Simulation summary

Sc<sub>3</sub>FeIn (Pm-3m); DFT-r2SCAN (remark: without LO-TO splitting); maximum zone-center phonon frequency (no LO-TO splitting): 249 cm^-1
KTlO (C2/m), -3.6% uniaxial strain parallel to [010]; TASK; orientationally averaged effective hole mass (harmonic average): 1.649 m_0
PuTl<sub>3</sub> (Pm-3m); DFT-r2SCAN; mean atomic volume: 27 A^3/atom
YInAl<sub>2</sub>O<sub>6</sub> (Cm); DFT-HSE06; calculated minimum vertical band gap: 4.417 eV
Sr<sub>3</sub>Ca<sub>5</sub>Ni<sub>2</sub>S<sub>12</sub> (R32), (11-20) plane strained biaxially by -2.4%; DFT-PBEsol; energy difference ΔE with respect to the unstrained lattice: 7.862 meV atom⁻¹; avg. in-plane stress (+ = tension): -2.437 GPa
GaBiS (C2/m); r2SCAN+D3(BJ); mass per unit volume: 6.377 g/cm³; mean nearest-neighbour distance: 2.473 Å; lattice parameter a: 12.06 Å; lattice constant b: 3.890 Å; unit cell dimension c: 7.429 Å; conventional unit-cell parameter β: 111.8 deg
In<sub>2</sub>Ga<sub>3</sub>P<sub>4</sub>Sb (R3m), -1.5% uniaxial strain parallel to [11-20]; DFT-r2SCAN; calculated band-gap energy: 0.0 eV
LaZnIn (P6<sub>3</sub>mc); DFT-HSE06 (remark: doubtful: it includes the strain energy of another functional's geometry); enthalpy of formation: -0.6 eV/atom
SrCrO<sub>2</sub> (P4/mmm), (100) plane strained biaxially by +2%; SCAN; magnetic moment per atom: 0.0 μB/atom
ZrV<sub>2</sub>C<sub>2</sub> (Immm); LAK (remark: doubtful: it includes the strain energy of another functional's geometry); enthalpy of formation: -0.7 eV/atom
BaVAsO<sub>6</sub> (P312); DFT-PBEsol; enthalpy of formation: -2.2 eV/atom
Zr<sub>3</sub>GeN (Cmcm); LDA (VWN); DOS near E<sub>F</sub> (about ±0.2 eV): 0.467 states/eV per atom